1. alpha-Al2O3 (R-3c), Re on Al's site, charge -1, spin 1/2, about C1 symmetry, nucleus: O with 3 Al at 1.79 to 1.94 Å and 1 Re at 2.08 Å, 2.08 Å from the atom with the most spin: PBEsol on HSE06 geometries ¹⁷O isotropic hyperfine coupling constant 2.96 MHz, ¹⁷O anisotropic HFCC A$_{aniso}$ (A∥ = A$_{iso}$ + 2A_aniso) -6.03 MHz, e²qQ/h for ¹⁷O 2.36 MHz, net unpaired spin inside the atomic Voronoi polyhedron 0.056 electrons
2. polar orthorhombic hafnium oxide (Pca2$_{1}$, No. 29), Si on the Hf site next to N on the O site (SiHf–NO), charge 0, spin 1/2, on the O site with 3 Hf at a mean 2.10 Å, about C1 symmetry, nucleus: O with 1 Si at 1.97 Å and 3 Hf at 2.14 to 2.30 Å, 2.64 Å from the atom with the most spin: r2SCAN on HSE06 geometries (remark: this charge is never the stable one; the electron may be partly the host's own; in a test radical the isotropic part was over 25% off the all-electron value) ¹⁷O isotropic hyperfine coupling constant -9.55 MHz, ¹⁷O anisotropic HFCC A$_{aniso}$ (A∥ = A$_{iso}$ + 2A_aniso) -4.51 MHz
3. alpha-quartz germanium dioxide, S on the O site (SO), charge +1, spin 1/2, about C1 symmetry, nucleus: O with 2 Ge at 1.74 to 1.75 Å, 2.94 Å from the atom with the most spin: HSE06 (remark: a lower, rearranged state exists) ¹⁷O isotropic hyperfine coupling constant -1.72 MHz, ¹⁷O anisotropic HFCC A$_{aniso}$ (A∥ = A$_{iso}$ + 2A_aniso) -4.01 MHz, e²qQ/h for ¹⁷O -7.57 MHz, η 0.43, net unpaired spin inside the atomic Voronoi polyhedron 0.021 electrons, PAW-sphere p spin population of the atom 0.019 electrons
4. bixbyite yttrium oxide, interstitial O next to a H interstitial (O$_\text{i}$–H$_\text{i}$), charge 0, spin 1/2, about C1 symmetry, nucleus: O with 1 O at 2.23 Å and 4 Y at 2.25 to 2.47 Å, part of the defect and with the most spin: PBEsol on HSE06 geometries (remark: this charge is never the stable one) ¹⁷O isotropic hyperfine coupling constant -33.3 MHz, ¹⁷O anisotropic HFCC A$_{aniso}$ (A∥ = A$_{iso}$ + 2A_aniso) -77.7 MHz, e²qQ/h for ¹⁷O -9.06 MHz, net unpaired spin inside the atomic Voronoi polyhedron 0.508 electrons
5. ordered Hf$_{0.5}$Zr$_{0.5}$O$_{2}$ (Pc, No. 7), Sc on the Hf site next to La on the Hf site (ScHf–LaHf), polar orthorhombic phase, Hf and Zr in alternate (001) planes, charge -1, spin 1/2, about C1 symmetry, nucleus: O with 2 Hf at 2.05 to 2.15 Å and 1 Zr at 2.15 Å, 4.55 Å from the atom with the most spin: HSE06 (remark: this charge is never the stable one) ¹⁷O isotropic hyperfine coupling constant -4.18 MHz, ¹⁷O anisotropic HFCC A$_{aniso}$ (A∥ = A$_{iso}$ + 2A_aniso) -4.15 MHz, e²qQ/h for ¹⁷O 1.58 MHz, η 0.52, net unpaired spin inside the atomic Voronoi polyhedron 0.023 electrons, s-projected spin magnetization within the atom's PAW sphere 0.001 electrons
6. A-lanthanum oxide, Cr on the La site (CrLa), charge -1, spin 2, about C1 symmetry, nucleus: O with 3 La at 2.27 to 2.34 Å, 3.29 Å from the atom with the most spin: r2SCAN on HSE06 geometries (remark: in a test radical the isotropic part was over 25% off the all-electron value) ¹⁷O isotropic hyperfine coupling constant -1.92 MHz, ¹⁷O anisotropic HFCC A$_{aniso}$ (A∥ = A$_{iso}$ + 2A_aniso) -0.51 MHz
7. quartz (silica) (P3$_{2}$21, No. 154), S on the O site next to Al on the Si site (SO–AlSi), charge 0, spin 1/2, about C1 symmetry, nucleus: O with 2 Si at 1.62 Å, 3.11 Å from the atom with the most spin: r2SCAN on HSE06 geometries (remark: in a test radical the isotropic part was over 25% off the all-electron value) ¹⁷O isotropic hyperfine coupling constant -12.8 MHz, ¹⁷O anisotropic HFCC A$_{aniso}$ (A∥ = A$_{iso}$ + 2A_aniso) -3.88 MHz
8. bixbyite indium oxide (Ia$\bar{3}$, No. 206), Cd on the In site (CdIn), charge 0, spin 1/2, on the In site with 6 O at a mean 2.19 Å, about C2 symmetry, nucleus: O with 3 In at 2.15 to 2.20 Å and 1 Cd at 2.25 Å, 2.82 Å from the atom with the most spin, mean of 2 alike: r2SCAN on HSE06 geometries (remark: in a test radical the isotropic part was over 25% off the all-electron value) ¹⁷O isotropic hyperfine coupling constant -23.7 MHz, ¹⁷O anisotropic HFCC A$_{aniso}$ (A∥ = A$_{iso}$ + 2A_aniso) -24.9 MHz
9. rutile titanium dioxide, Ni on the Ti site (NiTi), charge +2, spin 1, about Cs symmetry, nucleus: O with 1 Ni at 1.86 Å and 2 Ti at 2.20 to 2.22 Å, with the most spin, mean of 2 alike: DD-PBE0 on HSE06 geometries (remark: a lower, rearranged state exists; the ground state is unsure) ¹⁷O isotropic hyperfine coupling constant -21.2 MHz, ¹⁷O anisotropic HFCC A$_{aniso}$ (A∥ = A$_{iso}$ + 2A_aniso) -61.0 MHz, e²qQ/h for ¹⁷O -10.6 MHz, net unpaired spin inside the atomic Voronoi polyhedron 0.835 electrons
10. monoclinic zirconia (P2$_{1}$/c, No. 14), Ti on the Zr site next to N on the O site (TiZr–NO), charge 0, spin 1/2, on the O site with 3 Zr at a mean 2.09 Å, about C1 symmetry, nucleus: O with 1 Ti at 1.86 Å and 2 Zr at 2.15 to 2.22 Å, 2.66 Å from the atom with the most spin: HSE06 (remark: this charge is never the stable one) ¹⁷O isotropic hyperfine coupling constant -13.0 MHz, ¹⁷O anisotropic HFCC A$_{aniso}$ (A∥ = A$_{iso}$ + 2A_aniso) -9.31 MHz, e²qQ/h for ¹⁷O -1.43 MHz, η 0.59, net unpaired spin inside the atomic Voronoi polyhedron 0.057 electrons, s-projected spin magnetization within the atom's PAW sphere 0.002 electrons
11. magnesium oxide (MgO) (Fm$\bar{3}$m, No. 225), Ti on the Mg site next to F on the O site (TiMg–FO), charge +1, spin 1, about C4v symmetry, nucleus: O with 6 Mg at 2.09 to 2.11 Å, 4.69 Å from the atom with the most spin, mean of 4 alike: PBEsol on HSE06 geometries ¹⁷O isotropic hyperfine coupling constant -0.44 MHz, ¹⁷O anisotropic HFCC A$_{aniso}$ (A∥ = A$_{iso}$ + 2A_aniso) -0.13 MHz, e²qQ/h for ¹⁷O 0.10 MHz, net unpaired spin inside the atomic Voronoi polyhedron 0.001 electrons
12. HfSiO4 (I41/amd), Bi on Hf's site, charge 0, spin 1/2, about D2d symmetry, nucleus: O with 1 Si at 1.62 Å and 2 Hf at 2.09 to 2.29 Å, 4.57 Å from the atom with the most spin, mean of 4 alike: HSE06 ¹⁷O isotropic hyperfine coupling constant -5.85 MHz, ¹⁷O anisotropic HFCC A$_{aniso}$ (A∥ = A$_{iso}$ + 2A_aniso) -2.70 MHz, net unpaired spin inside the atomic Voronoi polyhedron 0.015 electrons, s-projected spin magnetization within the atom's PAW sphere 0.001 electrons, PAW-sphere p spin population of the atom 0.013 electrons